DFT results

K2CdSnS4 (space group I-42m); GGA-PBEsol; Debye temperature from elastic constants 223.4 K
Zr2AuAg (space group P4/mmm); GGA-PBEsol; Debye temperature from elastic constants 231.8 K
Pb2SrCaTe4 (space group P2/m); MACE-MPA-0 (machine-learned potential); Debye temperature from elastic constants 187.6 K
Ti3InN (space group C2/m); GGA-PBEsol; Debye temperature from elastic constants 460.3 K
Zr4GaCo (space group I422); GGA-PBEsol; Debye temperature from elastic constants 255.6 K
Ag2HgGeO2Te2 (space group C2); GGA-PBEsol; Debye temperature from elastic constants 167.1 K
TaAu4 (space group I4/mmm); GGA-PBEsol (remark: doubtful: it relaxed to a cell whose proportions differ from the given one's by over 8%); Debye temperature from elastic constants 202.1 K
Sc5IrIn4 (space group P4/mmm); r²SCAN; Debye temperature from elastic constants 309.9 K
ZrVCo (space group Imma); PET-OMat-S (machine-learned potential); Debye temperature from elastic constants 351.5 K
Rb4GeO4 (space group P-1); MACE-MPA-0 (machine-learned potential); Debye temperature from elastic constants 179.3 K
Mn2Co3PtNi2 (space group Cmmm); PET-OMat-S (machine-learned potential); Debye temperature from elastic constants 390.1 K
Ca2IrRhGa (space group C2); r²SCAN; Debye temperature from elastic constants 284.6 K
Ta6Mo5Co (space group Immm); GGA-PBEsol; Debye temperature from elastic constants 361.1 K
ordered Hf0.5Ti0.5Ag (space group P4mm); GGA-PBEsol; Debye temperature from elastic constants 301.1 K
NaAlSn2O6 (space group R3); GGA-PBEsol; Debye temperature from elastic constants 569.9 K
MgHfZrAg (space group P4mm); GGA-PBEsol; Debye temperature from elastic constants 269.3 K